At the r2SCAN+rVV10 level, PtSiTi [F-43m] shows a shear modulus of 78 GPa and a modulus of elasticity of 206 GPa.
According to DFT-r2SCAN, Ru4Si3Ti [Im-3m] has a shear modulus of 150 GPa and a modulus of elasticity of 381 GPa.
At the r2SCAN+rVV10 level, BaZn2Sb2 [Pnma] shows a shear modulus of 25 GPa and a modulus of elasticity of 64 GPa.
At the DFT-r2SCAN level, As2O6Sr3 [R-3c] shows a shear modulus of 38 GPa and a modulus of elasticity of 97 GPa.